Simulation summary

| compound | system | method | remark | BE(N 1s) relative to E_vac of the surface prior to adsorption (single-line experimental calibration) [eV] |
|---|---|---|---|---|
| fluorinated m-HfO2(-111) at a coverage of 18.3 F atoms nm⁻² | N atom (bonded to 2 C and Si) of intact adsorbed SiH(NMe2)3, adsorbate coverage of 0.76 per nm² | HSE06 ΔSCF on r2SCAN+rVV10 geometries | its lab check passed, but had no case like this; the surface is metastable, as it has a lower form; a bond of the surface opens | 406.76 |